According to r²SCAN, CuAu-ordered CuAlS2 (at 600 K) has a wavenumber below which modes carry 50% of the heat in a polycrystal with 100 nm grains of 69 1/cm and a wavenumber below which modes carry 90% of the heat in a polycrystal with 100 nm grains of 182 1/cm.
At the r²SCAN level, Sr4AlRuO8 (Cmmm) (at 300 K) shows a wavenumber below which modes carry 50% of the heat in a polycrystal with 100 nm grains of 94 1/cm and a wavenumber below which modes carry 90% of the heat in a polycrystal with 100 nm grains of 364 1/cm.
At the r²SCAN+U level, AgFeO2 (No. 15) (at 300 K) shows a wavenumber below which modes carry 50% of the heat in a polycrystal with 100 nm grains of 112 1/cm and a wavenumber below which modes carry 90% of the heat in a polycrystal with 100 nm grains of 260 1/cm.
At the r²SCAN level, Nd3MnAlS7 (P63) (at 600 K) shows a wavenumber below which modes carry 50% of the heat in a polycrystal with 100 nm grains of 39 1/cm and a wavenumber below which modes carry 90% of the heat in a polycrystal with 100 nm grains of 102 1/cm.